Simulation summary

CGeSi14 (space group P-42m) | PBEsol | volume: 18.9 A^3/atom
SnIn2SiO6 (space group I4/m) | MACE-MPA-0 (machine-learned potential) | volume: 11.6 A^3/atom
Cs4LiAgV2O8 (space group Cm, no. 8), uniaxially strained by -3% along [100] | MACE-MPA-0 (machine-learned potential) | volume: 21.0 A^3/atom
ZrO2 (space group P42/nmc, no. 137) | r2SCAN | theoretical E_g: 4.63 eV; vs measured: band gap 5.8 eV (tetragonal)
ZrWSiN (space group R3m) | PET-OMat-S (machine-learned potential) | elastic stiffness c44: 21.65 GPa | Poisson's ratio (Hill): 0.447 | polycrystalline longitudinal sound velocity: 4.588 km/s | S-wave velocity of the polycrystalline material: 1.417 km/s | θ_D from elastic constants: 197.3 K
TaNbP2 (space group Imm2, no. 44), -0.8% (001) biaxial strain | PBEsol | volume: 15.4 A^3/atom
PbMgSeTe (space group R3m, no. 160) | HSE03 | theoretical minimum vertical band gap: 1.304 eV
Li2CdSnS4 (space group Pmn21), +3.6% biaxial strain in the (001) plane | LDA | average electron effective mass: 0.23 m0